DFT results

* LaAu2GaSn in P4/nmm, (100) surface, 4.5 Å film: LDA (remark: doubtful: it includes the strain energy of another functional's geometry) surface energy 1.06 J/m²
* RuSbP in Pmn21, (110) surface, 10.6 Å film: GGA-PBEsol work function 4.73 eV
* LiMgInO3 in Imm2: SCAN (remark: doubtful) hole mass (harmonic mean over directions) 1.166 m_e
* NiCr₂B₂ in No. 127, B-site C, on 1 of 16 sublattice sites: r²SCAN density of states within about 0.4 eV of the Fermi level 0.694 states/eV per atom
* Al₃NbTi₂ in No. 65: r²SCAN-L density of states within about 0.4 eV of the Fermi level 0.678 states/eV per atom
* SnSb₂Te₄ in No. 166, Sn-site Cu, on 1 of 4 sublattice sites: rVV10 substitution energy 1.19 eV
* Nb2Cu3Al in P63/mmc, (10-10) surface, 4.3 Å film: r²SCAN (remark: doubtful: a missing or small moment may come from starting with too little spin, or none) largest spin moment on one atom 0.000 μB
* Sc₈Se₇N in No. 139, large pair separation: r²SCAN (remark: doubtful: the cell's symmetry or starting geometry may have kept it from a lower structure) interaction energy of the pair (negative for attraction) 0.643 eV
* Pd₅Se₄ in No. 14: HISS density of states within about 0.4 eV of the Fermi level 0.313 states/eV per atom
* VZrSe₄ in No. 10, freestanding sheet, 1L nanosheet: HSE06+D3(BJ) work function 6.12 eV
* ZnAuMg₆ in No. 139: r²SCAN density of states within about 0.2 eV of the Fermi level 0.326 states/eV per atom
* CuPt-type AgPd: WC density of states within about 0.4 eV of the Fermi level 0.507 states/eV per atom
* Li₂SeI₆ in No. 148, freestanding sheet, 1L nanosheet: HSE06+D3 ionization energy 6.97 eV
* Rh₂MnSc in No. 225, (110) facet, thickness t = 6.5 Å: SevenNet-l3i5 (machine-learned potential) surface energy 1.54 J/m²
* InAlPSb in R3m, (11-20) surface, 4.2 Å film: LDA ionization energy 5.53 eV
* Sn₄Pb₂S₃Se₃ in No. 10, (110) facet, thickness t = 10.8 Å: HSE computed band gap 0.75 eV